[r2SCAN+rVV10] bare Mo(110), Cl atom (bonded to 3 Mo of the surface; one of 4 alike) of reacted WCl5 (split into ClW (on Mo) and 4 × Cl (on Mo)), coverage 0.89 per nm² (remark: other products may be lower): shortest bond length Cl-Mo (to the surface) = 2.47 Å, longest bond length Cl-Mo (to the surface) = 2.60 Å, height above the adsorbate-free surface's top heavy atom = 2.0 Å